Calculated properties

[HISS] Nb2WCrC2 (P4mm), (110) surface, 6.7 Å film: work function = 4.45 eV
[LDA] SeTi3 (I-4), (110) surface plane, film 14.2 angstroms in thickness: work function = 3.53 eV
[r²SCAN] FeF2 (ferrous fluoride) (C2/m), (110) surface plane, film 12.0 angstroms in thickness (remark: not the ground state): electron affinity χ = 3.81 eV
[r²SCAN] HfN4TiZr2 (I-4m2): DOS within ~0.4 eV of EF = 0.390 states/eV per atom